According to r²SCAN, Pt3Sb (Pm-3m, no. 221) has a volume per atom of 16.7 A^3/atom.